Simulation summary

AlMe3 adsorbed on bare Si(100), with buckled dimers (p(2×2)), coverage 0.85 per nm², reacted: split into AlC2H6 (on Si) and CH3 (on Si), 1 Al-C bond opened by ωB97M-V//r2SCAN+rVV10 (remark: the same calculation in r2SCAN+rVV10 missed its lab check; counts from the monomer, though the vapour can be largely dimers) => reactive chemisorption energy, gas-phase reference (negative = exothermic) -2.79 eV
acetone adsorbed on amorphous SiO2 with 2.1 OSiMe3 and 2.1 OH per nm², coverage 0.69 per nm², reacted: C4H9O (with CH3 from the surface, on Si) by ωB97M-V//r2SCAN+rVV10 (remark: not checked against measurements; one small patch, and a learned potential made the glass; the surface is metastable, as it has a lower form; other products may be lower) => reactive chemisorption energy, gas-phase reference (negative = exothermic) -1.71 eV
Hf(NMe2)4 adsorbed on 4H-SiC(0001), with one OH on each top Si atom, coverage 1.02 per nm², reacted: HfC8H25N4 (with H from the surface, on O) by ωB97M-V//r2SCAN+rVV10 (remark: not checked against measurements; an idealized termination; other products may be lower) => reactive chemisorption energy, gas-phase reference (negative = exothermic) -1.79 eV
adsorbed SiH3Cl on bare Ru(0001), coverage 0.99 per nm², reacted: split into SiCl (on Ru) and 3 × H (on Ru), 3 Si-H bonds opened by rev-vdW-DF2 (remark: the same calculation in r2SCAN+rVV10 missed its lab check) => reactive chemisorption energy, gas-phase reference (negative = exothermic) -3.76 eV
AlMe3 adsorbed on InP(100)-(2×2), ending in P dimers with one H each, coverage 0.72 per nm², reacted: split into AlC2H6 (on P) and CH3 (on P), 1 Al-C bond opened by ωB97M-V//r2SCAN+rVV10 (remark: not checked against measurements; counts from the monomer, though the vapour can be largely dimers; other products may be lower) => reactive chemisorption energy, gas-phase reference (negative = exothermic) -2.16 eV
InMe3 adsorbed on fluorinated bixbyite In2O3(111), with 3.4 bridging F per nm², coverage 0.56 per nm², reacted: split into InC2H6 (on F and O) and CH3 (on O), 1 In-C bond opened by r2SCAN+rVV10 (remark: not checked against measurements; electrons probably enter the slab's conduction band, so it's sensitive to the cell and method; other products may be lower) => reactive chemisorption energy, gas-phase reference (negative = exothermic) -1.80 eV
TiCl4 + bare rutile SnO2(110) system, coverage 0.78 per nm², reacted: split into TiCl3 (on O and Sn) and Cl (on Sn), 1 Ti-Cl bond opened by rev-vdW-DF2//r2SCAN+rVV10 (remark: not checked against measurements; depends on the slab's thickness; other products may be lower) => reactive chemisorption energy, gas-phase reference (negative = exothermic) -3.04 eV
HBr adsorbed on bare bixbyite Y2O3(111), coverage 0.52 per nm², reacted: split into Br (on Y) and H (on O), 1 Br-H bond opened by rev-vdW-DF2//r2SCAN+rVV10 (remark: not checked against measurements; other products may be lower) => reactive chemisorption energy, gas-phase reference (negative = exothermic) -3.31 eV
Ta(NMe2)5 adsorbed on bare α-Al2O3(0001), coverage 0.73 per nm², reacted: split into TaC8H24N4 (on Al and O) and C2H6N (on Al), 1 Ta-N bond opened by HSE06-D3//r2SCAN+rVV10 (remark: not checked against measurements; other products may be lower) => reactive chemisorption energy, gas-phase reference (negative = exothermic) -4.72 eV
Zr(NMe2)4 adsorbed on hydroxylated monoclinic HfO2(-111), with 2.3 terminal OH and 2.3 bridging OH per nm², coverage 0.76 per nm², reacted: split into ZrC6H18N3 (on Hf and O) and C2H7N (with H from the surface, unbound), 1 Zr-N bond opened by ωB97M-V//r2SCAN+rVV10 (remark: not checked against measurements; other products may be lower) => reactive chemisorption energy, gas-phase reference (negative = exothermic) -4.37 eV
HCl adsorbed on bare WC(0001), ending in W, coverage 1.14 per nm², reacted: split into Cl (on W) and H (on W), 1 Cl-H bond opened by vdW-DF2 (remark: the same calculation in r2SCAN+rVV10 missed its lab check; other products may be lower) => reactive chemisorption energy, gas-phase reference (negative = exothermic) -2.60 eV
SiH2(NMe2)2 adsorbed on Ir(111), with a quarter layer of O in fcc hollows (2×2), coverage 0.98 per nm², reacted: split into SiC4H12N2 (on Ir and O), H (on O) and H (on Ir), 2 Si-H bonds opened by r2SCAN+rVV10 (remark: not checked against measurements; other products may be lower) => reactive chemisorption energy, gas-phase reference (negative = exothermic) -4.82 eV
O2 on amorphous Si3N4 bearing NH2 and NH at 4.3 and 4.3 per nm², respectively, coverage 0.86 per nm², reacted: split into O (on N) and O (on Si), 1 O-O bond opened by ωB97M-V//r2SCAN+rVV10 (remark: not checked against measurements; one small patch, and a learned potential made the glass; the surface is metastable, as it has a lower form; other products may be lower) => reactive chemisorption energy, gas-phase reference (negative = exothermic) -0.17 eV
AlHMe2 adsorbed on bare CoSi2(111), ending in a Si-Co-Si trilayer, coverage 0.91 per nm², reacted: split into AlCH3 (on Co and Si), H (on Co and Si) and CH3 (on Si), 1 Al-H and 1 Al-C bonds opened by vdW-DF2 (remark: not checked against measurements; counts from the monomer, though the vapour can be largely dimers; other products may be lower) => reactive chemisorption energy, gas-phase reference (negative = exothermic) -1.60 eV
PCl3 on clean Ge(100)-p(2×2) with buckled dimers, coverage 0.78 per nm², reacted: split into PCl2 (on Ge) and Cl (on Ge), 1 P-Cl bond opened by RPBE-D3//r2SCAN+rVV10 (remark: the same calculation in r2SCAN+rVV10 missed its lab check; other products may be lower) => reactive chemisorption energy, gas-phase reference (negative = exothermic) -2.03 eV
BCl3 adsorbed on bare wurtzite ZnO(10-10), coverage 0.75 per nm², reacted: split into BCl2 (on O and Zn) and Cl (on Zn), 1 B-Cl bond opened by rev-vdW-DF2//r2SCAN+rVV10 (remark: not checked against measurements; other products may be lower) => reactive chemisorption energy, gas-phase reference (negative = exothermic) -2.65 eV
adsorbed SiCl4 on bare W(110), coverage 0.88 per nm², reacted: split into SiCl (on W) and 3 × Cl (on W), 3 Si-Cl bonds opened by rev-vdW-DF2 (remark: the same calculation in r2SCAN+rVV10 missed its lab check; other products may be lower) => reactive chemisorption energy, gas-phase reference (negative = exothermic) -5.02 eV
adsorbed SiH2Cl2 on bare Ta(110), coverage 0.81 per nm², reacted: split into SiH (on Ta), H (on Ta) and 2 × Cl (on Ta), 1 Si-H and 2 Si-Cl bonds opened by rev-vdW-DF2 (remark: the same calculation in r2SCAN+rVV10 missed its lab check) => reactive chemisorption energy, gas-phase reference (negative = exothermic) -5.66 eV
ZnEt2 adsorbed on bare Si0.5Ge0.5(100), with buckled dimers (p(2×2)), coverage 0.82 per nm², reacted: split into ZnC2H5 (on Ge) and C2H5 (on Si), 1 Zn-C bond opened by ωB97M-V//r2SCAN+rVV10 (remark: the same calculation in r2SCAN+rVV10 missed its lab check; one random arrangement of the alloy; other products may be lower) => reactive chemisorption energy, gas-phase reference (negative = exothermic) -3.00 eV
SiMe3(NMe2) adsorbed on bare GaN(10-10), coverage 1.01 per nm², reacted: split into SiC4H12N (on Ga and N) and CH3 (on Ga), 1 Si-C bond opened by RPBE-D3//r2SCAN+rVV10 (remark: not checked against measurements; other products may be lower) => reactive chemisorption energy, gas-phase reference (negative = exothermic) -3.20 eV
SiH3Cl on clean C54-TiSi2(001), coverage 0.64 per nm², reacted: split into SiH3 (on Si and Ti) and Cl (on Ti), 1 Si-Cl bond opened by r2SCAN+rVV10 (remark: not checked against measurements; the thin slab distorts; the surface is metastable, as it has a lower form; other products may be lower) => reactive chemisorption energy, gas-phase reference (negative = exothermic) -2.46 eV
SiBr4 adsorbed on bare Cu(111), coverage 1.14 per nm², reacted: split into SiBr3 (on Cu) and Br (on Cu), 1 Br-Si bond opened by r2SCAN+rVV10 (remark: this method missed its lab check; other products may be lower) => reactive chemisorption energy, gas-phase reference (negative = exothermic) -2.26 eV
SiH2I2 adsorbed on bare monoclinic ZrO2(-111), coverage 0.75 per nm², reacted: split into SiH2I (on O and Zr) and I (on Zr), 1 I-Si bond opened by r2SCAN+rVV10 (remark: not checked against measurements; other products may be lower) => reactive chemisorption energy, gas-phase reference (negative = exothermic) -2.89 eV
RuO4 on defective single-layer MoS2 (unsupported), with 1 in 16 S sites of the top S layer vacant, coverage 0.72 per nm², reacted: split into RuO3 (unbound) and O (on Mo), 1 Ru-O bond opened by HSE06-D3//r2SCAN+rVV10 (remark: not checked against measurements; other products may be lower) => reactive chemisorption energy, gas-phase reference (negative = exothermic) -3.49 eV
ClF3 adsorbed on chlorinated rutile TiO2(110), with 2.6 terminal Cl and 2.6 bridging Cl per nm², coverage 0.87 per nm², reacted: split into F2Cl (on Cl) and F (on Ti), 1 Cl-F bond opened by rev-vdW-DF2//r2SCAN+rVV10 (remark: not checked against measurements; depends on the slab's thickness; other products may be lower) => reactive chemisorption energy, gas-phase reference (negative = exothermic) -1.45 eV
HCOOH on clean β-Ga2O3(010), coverage 0.73 per nm², reacted: split into CHO2 (on Ga) and H (on O), 1 O-H bond opened by rev-vdW-DF2//r2SCAN+rVV10 (remark: the surface is metastable, as it has a lower form; other products may be lower) => reactive chemisorption energy, gas-phase reference (negative = exothermic) -2.87 eV
dicobalt hexacarbonyl tert-butylacetylene adsorbed on Mo(110), with half a layer of O in threefold hollows (2×1), coverage 0.55 per nm², reacted: 1 of its O on 2 Mo, 1 of its Co on 2 Mo, rearranged, and in the adsorbate 1 Co-C bond opened and 1 C-C and 1 Co-C bonds formed by r2SCAN+rVV10 (remark: not checked against measurements; other products may be lower) => reactive chemisorption energy, gas-phase reference (negative = exothermic) -1.81 eV
PCl3 adsorbed on bare Co(0001), coverage 1.19 per nm², reacted: split into P (on Co) and 3 × Cl (on Co), 3 P-Cl bonds opened by r2SCAN+rVV10 (remark: this method missed its lab check; other products may be lower) => reactive chemisorption energy, gas-phase reference (negative = exothermic) -5.84 eV
HCl adsorbed on bare AlN(10-10), coverage 1.08 per nm², reacted: split into Cl (on Al) and H (on N), 1 Cl-H bond opened by HSE06-D3//r2SCAN+rVV10 (remark: not checked against measurements) => reactive chemisorption energy, gas-phase reference (negative = exothermic) -3.57 eV
SiHCl3 adsorbed on bare cubic TaN(100), distorted, coverage 0.65 per nm², reacted: split into SiHCl2 (on Ta) and Cl (on Ta), 1 Si-Cl bond opened by vdW-DF2 (remark: the same calculation in r2SCAN+rVV10 missed its lab check; the thin slab distorts; the surface is metastable, as it has a lower form; other products may be lower) => reactive chemisorption energy, gas-phase reference (negative = exothermic) -2.91 eV
F2 adsorbed on the clean RuAl(110) surface, coverage 1.00 per nm², reacted: split into 2 × F (on Al and Ru), 1 F-F bond opened by RPBE (remark: the same calculation in r2SCAN+rVV10 missed its lab check) => reactive chemisorption energy, gas-phase reference (negative = exothermic) -6.57 eV
MeSH adsorbed on bare NiSi(010), in the setting Pnma, whose b is the shortest axis, coverage 0.89 per nm², reacted: split into CH3S (on Si) and H (on Si), 1 S-H bond opened by vdW-DF2 (remark: not checked against measurements; the thin slab distorts; the surface is metastable, as it has a lower form; other products may be lower) => reactive chemisorption energy, gas-phase reference (negative = exothermic) -1.55 eV